In the lab, UNiGa (P-62m) shows a density of 11.6 g/cm³ (300 K). When intermetallic UNiGa in P-62m is calculated with r2SCAN meta-GGA, the D_calc is 11.70 g/cm^3, the energy above the lowest-energy combination of other phases is -34 meV per atom, the cohesion energy is 4.72 eV atom⁻¹ and the DOS at the Fermi level is 0.51 per eV per atom.
When Ba2LuCuO4 (barium lutetium copper oxide) in P4/mmm is calculated with r2SCAN meta-GGA, the D_calc is 6.45 g/cm^3, the energy above the lowest-energy combination of other phases is 1 meV per atom and the cohesion energy is 5.67 eV atom⁻¹.
We ran r2SCAN+U on MnFeNb4O12 in P21212 and found that its D_calc is 5.32 g/cm^3 and its energy above the lowest-energy combination of other phases is 1 meV per atom.
We ran r2SCAN+rVV10 on ordered Ag2Te0.5S2.5 in I4/m and found that its D_calc is 6.26 g/cm^3, its energy above the lowest-energy combination of other phases is 31 meV per atom, its cohesion energy is 3.10 eV atom⁻¹ and its DOS at the Fermi level is 0.42 per eV per atom.
Experiment gives MgTiO3 (R-3) a density of 3.85 g/cm³. We ran r2SCAN meta-GGA on geikielite (MgTiO3) in R-3 and found that its D_calc is 3.91 g/cm^3, its energy above the lowest-energy combination of other phases is -20 meV per atom and its cohesion energy is 6.22 eV atom⁻¹.
When intermetallic Cs5Hg19 in I4/m is calculated with r2SCAN+rVV10, the D_calc is 9.83 g/cm^3, the energy above the lowest-energy combination of other phases is -7 meV per atom, the cohesion energy is 1.00 eV atom⁻¹ and the DOS at the Fermi level is 0.34 per eV per atom.
We ran r2SCAN meta-GGA on Ba4Nb4O11 (barium niobium oxide) in P4/mmm and found that its D_calc is 6.61 g/cm^3, its energy above the lowest-energy combination of other phases is 83 meV per atom, its cohesion energy is 6.36 eV atom⁻¹ and its DOS at the Fermi level is 0.22 per eV per atom.
We ran r2SCAN+rVV10 on Cs2PtSb2 (cesium platinum antimonide) in Cmcm and found that its D_calc is 6.10 g/cm^3, its energy above the lowest-energy combination of other phases is -21 meV per atom and its cohesion energy is 3.26 eV atom⁻¹.
Experiment gives FeSi (P213) a density of 6.1 g/cm³ (300 K). When FeSi (iron silicide) in Pm-3m is calculated with r2SCAN meta-GGA, the D_calc is 6.87 g/cm^3, the energy above the lowest-energy combination of other phases is 7 meV per atom, the cohesion energy is 4.94 eV atom⁻¹ and the DOS at the Fermi level is 0.13 per eV per atom.
When intermetallic LuPdGa2 in Cmcm is calculated with r2SCAN meta-GGA, the D_calc is 9.91 g/cm^3, the energy above the lowest-energy combination of other phases is -33 meV per atom, the cohesion energy is 4.34 eV atom⁻¹ and the DOS at the Fermi level is 0.34 per eV per atom.
When MnAs2O6 in P-31m is calculated with r2SCAN+U, the D_calc is 5.29 g/cm^3 and the energy above the lowest-energy combination of other phases is -57 meV per atom.
When intermetallic Cu2ZrSn in Fm-3m is calculated with r2SCAN meta-GGA, the D_calc is 8.52 g/cm^3, the energy above the lowest-energy combination of other phases is 159 meV per atom, the cohesion energy is 4.35 eV atom⁻¹ and the DOS at the Fermi level is 0.38 per eV per atom.
When Mg3Co3(AsO4)4 in P2_1/c is calculated with r2SCAN+U, the D_calc is 4.24 g/cm^3 and the energy above the lowest-energy combination of other phases is 38 meV per atom.
We ran r2SCAN+rVV10 on intermetallic Ca2Pd2Sn in C2/c and found that its D_calc is 6.08 g/cm^3, its energy above the lowest-energy combination of other phases is -7 meV per atom, its cohesion energy is 4.17 eV atom⁻¹ and its DOS at the Fermi level is 0.63 per eV per atom.
In experiments on LaAlO3 (R-3c), the density is 6.51 g/cm³ (rhombohedral perovskite). We ran r2SCAN+rVV10 on rhombohedral perovskite LaAlO3 and found that its D_calc is 6.56 g/cm^3, its energy above the lowest-energy combination of other phases is -104 meV per atom and its cohesion energy is 7.00 eV atom⁻¹.
We ran r2SCAN+rVV10 on half-Heusler LuPtSb in F-43m and found that its D_calc is 12.08 g/cm^3, its energy above the lowest-energy combination of other phases is -206 meV per atom and its cohesion energy is 5.80 eV atom⁻¹.
When Mg4Al6O12Se in I-43m is calculated with r2SCAN meta-GGA, the D_calc is 2.77 g/cm^3, the energy above the lowest-energy combination of other phases is 36 meV per atom and the cohesion energy is 5.89 eV atom⁻¹.
We ran r2SCAN+rVV10 on Ca2CdSe3 (calcium cadmium selenide) in Cc and found that its D_calc is 3.65 g/cm^3, its energy above the lowest-energy combination of other phases is 252 meV per atom and its cohesion energy is 3.86 eV atom⁻¹.
When ZnGaSbTe in R3m is calculated with r2SCAN+rVV10, the D_calc is 5.63 g/cm^3, the energy above the lowest-energy combination of other phases is 25 meV per atom and the cohesion energy is 2.85 eV atom⁻¹.
We ran r2SCAN meta-GGA on Tb4GeSi3 in Pmm2 and found that its D_calc is 7.45 g/cm^3, its energy above the lowest-energy combination of other phases is 6 meV per atom and its DOS at the Fermi level is 0.48 per eV per atom.
When C15 CaNi2 in Fd-3m is calculated with OFR2, the D_calc is 5.89 g/cm^3 and the DOS at the Fermi level is 1.02 per eV per atom.
When Cs3GaO3 (cesium gallium oxide) in C2/m is calculated with r2SCAN meta-GGA, the D_calc is 5.24 g/cm^3, the energy above the lowest-energy combination of other phases is -84 meV per atom and the cohesion energy is 3.60 eV atom⁻¹.
In the lab, Co3S4 (Fd-3m) shows a density of 4.86 g/cm³ (linneite, cubic). We ran BEEF-vdW on linnaeite (Co3S4) and found that its D_calc is 4.78 g/cm^3 and its energy above the lowest-energy combination of other phases is -23 meV per atom.
We ran GGA-PBEsol on GeRu3O8 in Immm and found that its D_calc is 6.88 g/cm^3, its energy above the lowest-energy combination of other phases is 43 meV per atom and its DOS at the Fermi level is 0.53 per eV per atom.